Within RPBE//rev-vdW-DF2, Ru(acac)2(CO)₂* → Ru(acac)(CO)₂* + acac* on Ru(101̄5) with 5.9 O nm⁻² preadsorbed (1.69 nm² cell, acac: acetylacetonate) (remark: the layer rearranges into a higher form than its reference, and a lower one may exist; the search may have missed a lower arrangement of the layer; the clean surface was searched harder than the layer; DFT didn't follow the whole path; the clean surface's value is doubtful; it binds differently on the clean surface) is found to have an energy of the transition state less that on the clean surface, both relative to the gas of 2.45 eV.